{"compound": "In2SbAs", "space_group": "P-4m2, #115", "method": "r²SCAN+rVV10", "CIE 1976 lightness": 68, "redness (a*)": 1, "colour coordinate b*": 1, "C* (CIELAB color)": 2}